r²SCAN ΔSCF on r²SCAN+rVV10 geometries run on a-SiO2 functionalized with OH at 4.1 groups/nm², C atom (in C5H5Hf; bonded to H, 2 C and Hf; one of 5 alike) of the adsorbed product of the step O-H* + (O)2Hf(C5H5)(NMe2)* → (O)3Hf(C5H5)* + HNMe2 (earlier: HfCp(NMe2)3 binds at O-H and loses NMe2 as HNMe2, then the grafted group loses NMe2 as HNMe2 to another O-H), adsorbed at a surface density of 0.69 × 10¹⁴ per cm² (remark: not checked against measurements; one small patch, and a learned potential made the glass; the surface is metastable, as it has a lower form; the product may have lower forms) finished: C 1s CLS (zero at C attached to H, 2 C and Hf in gas-phase Hf(C5H5)(NMe2)3) = 0.70 eV, initial-state part of the C 1s shift (relative to C bonded to H, 2 C and Hf in gaseous HfCp(NMe2)3) = 1.10 eV, final-state (screening) part of the C 1s shift (relative to C bonded to H, 2 C and Hf in gaseous HfCp(NMe2)3) = -0.40 eV
PBEsol ΔSCF on r²SCAN+rVV10 geometries run on clean Ru(0001), C atom (bonded to O and 2 C, and to Ru of the surface; C-O 1.42 Å, C-C 1.44 to 1.50 Å, C-surface Ru 2.11 Å) of intact adsorbed hexafluoroacetylacetone (enol), adsorbed at a surface density of 0.99 × 10¹⁴ per cm² (remark: not checked against measurements) finished: core-level C 1s binding-energy shift (relative to C bonded to O and 2 C in gaseous Hhfac, 1.31, 1.36 and 1.52 Å from its heavy neighbours, after adding the adsorbate-free surface's work function) = -3.13 eV